Computed values

Task: estimate the r²SCAN result for LaCrO4(OH) [P21/c].
Answer: number of electrons in occupied 2p states per O atom 4.7, oxygen 2p band centre (filled states only, valence band top at zero) -2.06 eV, number of electrons in occupied 1s states per H atom 0.3 and hydrogen 1s band centre (filled states only, valence band top at zero) -4.56 eV